| compound | space group | system | functional | remark | result |
|---|---|---|---|---|---|
| normal spinel MgAl2O4 | - | W-for-Mg substitution | DD-RSH-CAM | a further charge may be stable | q_max (stable charge states) 4 e; lowest stable net charge -2 e |
| stibnite Sb2S3 | Pnma | interstitial Cu, in the growth that favours it most, with chemical potentials relative to the elements of -0.26 eV for Cu | r²SCAN+rVV10 with HSE06 band edges | a lower state may be missing; not checked against measurements | defect formation energy ΔHD,q (q = +3, EF = EV) -0.76 eV; defect formation energy ΔHD,q (q = +2, EF = EV) -0.51 eV; defect formation energy ΔHD,q (q = +1, EF = EV) -0.56 eV; defect formation energy ΔHD,q (q = 0, EF = EV) 1.21 eV; defect formation energy ΔHD,q (q = -1, EF = EV) 2.23 eV; defect formation energy ΔHD,q (q = -2, EF = EV) 4.14 eV |
| Al(N(CH3)2)* → Al* + N(CH3)2* on Al-terminated Ni2Al3(10-11) | - | - | optB88-vdW//rev-vdW-DF2 | the same calculation in rev-vdW-DF2 missed its lab check | energy barrier for the surface reaction from the adsorbed initial state 0.71 eV |
| the reaction SiBrN(CH3)2* → SiN(CH3)2* + Br* on Si-terminated C49-TiSi2(021) (axes a < c < b) | - | - | r²SCAN+rVV10//rev-vdW-DF2 | the same calculation in rev-vdW-DF2 missed its lab check | energy barrier for the surface reaction from the adsorbed initial state 0.59 eV |
| NH2- and NH-containing a-Si3N4 in a rearranged atomic configuration | - | one impact of a neutral 35 eV Ar atom, incident along the normal, aimed at a point 0.1 Å from the highest Si atom, on a line that passes 0.60 Å from H 0.7 Å above the top and 0.66 Å from N at the top, slab at 0 K | RPBE on r²SCAN geometries | not checked against measurements; a longer run might end differently; one trajectory, not a mean; a learned potential made the glass | net impact-induced energy change after slab relaxation, counting departed species at rest and taking the unimpacted slab plus free projectile as zero 3.90 eV |
| α-cristobalite SiO2(101) slab bearing 4.9 single silanols (≡Si-OH) per square nanometer of surface | - | band of the antisymmetric C-H stretch of CH3 bonded to Si (6 modes per cell) at the reacting site after the step Hf-O-H* + SiMe3(NMe2) → Hf-O-SiMe3* + HNMe2 (earlier: HfCl4 binds at O-H and loses Cl as HCl, then H2O replaces the grafted group's Cl with OH, releasing HCl (three times)), in-plane cell area of 1.6 nm² | PBEsol | such values missed their lab check in r2SCAN+rVV10; another conformer than in r2SCAN+rVV10; the product may have lower forms | intensity-weighted band center in the harmonic approximation 3038 cm⁻¹ |
| Ti substituting for W at the coincidence interface of tetragonal WSi2(110) with Ta-terminated WC-type TaN(0001) | - | solute coverage 1 atom per 0.71 nm², 4:9 coincidence cell, 0.2° rotation, TaN strained 3.1% and 2.3% | RPBE | the same calculation in r2SCAN missed its lab check; an idealized interface, with no sites tried inside the TaN; the conductor would break within itself first | free-surface minus interface segregation energy per solute atom (Rice-Wang, negative = embrittling), with the solute on the TaN fracture surface 1.19 eV |
| the reaction WCl5* + Si* → WCl4* + SiCl* on Si-terminated tetragonal WSi2(112) precovered with 14.5 Si per nm² | - | 1.24 nm² cell | harmonic transition-state theory on r²SCAN+rVV10//rev-vdW-DF2 | the same calculation in rev-vdW-DF2 missed its lab check on clean surfaces' barriers; the barrier may be too high, as the path starts above the reactants' lowest state; the surface itself rearranges; the search may have missed a lower arrangement of the layer; the path may rise further; only an estimate, as no saddle converged; further bonds break past the saddle | log10 of the forward reaction rate per site in s⁻¹ at unit coverages and 200 °C -10.2; log10 of the forward reaction rate per site in s⁻¹ at unit coverages and 300 °C -6.2; log10 of the forward reaction rate per site in s⁻¹ at unit coverages and 400 °C -3.4 |
| Ag at the Mo(110)/β-Si3N4(0001) coincidence interface | - | solute coverage 1 atom per 1.05 nm², 15:2 coincidence cell, 19.5° rotation, Si3N4 strained 3.6% and 1.5% | RPBE | the same calculation in r2SCAN missed its lab check; an idealized interface, with no sites tried inside the Si3N4; the fracture surfaces are metastable | effect of solute on work of separation, per solute atom, Rice-Wang (positive = cohesion-enhancing, negative = embrittling), Mo-side fracture surface carrying the solute -0.82 eV |
| In-Ga-Zn oxide (amorphous, 1:3:2 metal atomic ratio) | - | O atom (bonded to 2 Ga and 2 Zn; 3.65 Å from the defect) at an O vacancy (charge +2; the missing O was bonded to 2 Ga and 1 Zn; nearest metals Ga at 1.9 Å, Zn at 2.6 Å, Ga at 2.6 Å, Ga at 3.3 Å and Zn at 3.4 Å) | LAK on r²SCAN geometries | such values missed their lab check; a learned potential made the glass | oxygen-17 quadrupolar coupling C_Q 2.50 MHz |
| bare Ta(110) | - | ordered monolayer of the alkyne C20H38 (R-C≡CH → RCC* + ½ H2, R = octadecyl) | BEEF-vdW on rev-vdW-DF2 geometries | this kind of calculation missed its lab check | packing density with the lowest energy per molecule among 3.72, 4.35 and 5.21 4.35 molecules/nm² |
| Ruddlesden-Popper Sr5Ti4O13 with 2 Al for Ti and 1 O vacancy in 2 formula units | - | lowest arrangement found, stress-free, space group C2, the ideal Ruddlesden-Popper cell's axes a ≤ b | PBEsol | the same calculation in r2SCAN+rVV10 missed its lab check; the cell is polar, so this may be a frozen ferroelectric's response | frequency of the soft mode polarized along a 59 cm⁻¹; frequency of the soft mode polarized along b 59 cm⁻¹; polar soft-mode frequency ωSM along c 170 cm⁻¹; proportion of the ionic dielectric response along a arising from the soft phonon 0.12; proportion of the ionic dielectric response along b arising from the soft phonon 0.14; fraction of the c-axis ionic permittivity due to the soft mode 0.29 |
| Co-decorated Σ3(112)/[1-10] STGB in fcc-Rh | - | sitting substitutionally on Rh positions, solute excess counted as 1.41 solute atoms per nm² | PBEsol + Landauer transport | the same calculation in r2SCAN missed its lab check on pure metals' clean boundaries; what a magnetic solute adds depends strongly on the functional; may not be converged | increase in resistance-area product over the clean boundary 0.017 fΩ m²; resistance-area product 0.402 fΩ m²; mean electron reflectance 48.0 %; conductance per area from the Landauer formula 1.194 ×10¹⁵ S/m² |
| zinc-blende ZnS | F-43m | vacancy of S next to a vacancy of S, charge 0, atom: Zn with 3 S at 2.26 to 2.27 Å, 2.7 Å from the defect | r²SCAN | - | ground-state partial charge on zinc from Bader analysis 0.88 e; Zn Bader charge variation ΔQ with respect to the perfect lattice -0.06 e |
| Si diffusion along the Σ11 (113)[1-10] symmetric tilt grain boundary in bcc Mo | - | - | PBEsol | the same calculation in r2SCAN missed its lab check | energy of substitutional Si relative to the lowest-energy Si configuration there 0.00 eV; E(Si_Mo + V_Mo pair) − E(most stable Si state there) 1.24 eV; energy difference between the Si interstitial or interstitialcy and the most stable state of Si there 0.84 eV |
| an O vacancy with added 2 H near the interface of amorphous HfO2 on amorphous Al2O3 | - | 0.1 Å into the amorphous Al2O3 from interface 1 | HISS | one site in one model; the defect moves or rebonds away from this site; a lower structure may be missing; the passivant doesn't stay bonded at the defect; its depth differs with its charge; not checked against measurements | ΔE_pass relative to H2 molecules, EF at mid-gap of a-HfO2 (negative = exothermic) -0.20 eV |